DFT results

We ran DFT-r2SCAN on Sr2CaWO6 (Pmmn) and found that its inverse volume compressibility is 98.2 GPa. When Rh2Pd3 (R-3m) is calculated with DFT-r2SCAN, the inverse volume compressibility is 210 GPa. When LuAgS2 (I4_1/amd) is calculated with DFT-r2SCAN, the inverse volume compressibility is 56.8 GPa. We ran DFT-r2SCAN on La2NiRh3Ga4 (P-4m2) and found that its inverse volume compressibility is 116 GPa. We ran DFT-r2SCAN on Hf4TiPd (P4/mmm) and found that its inverse volume compressibility is 103 GPa. We ran r2SCAN+rVV10 on NbV2S6 (C2/m) and found that its inverse volume compressibility is 31.8 GPa.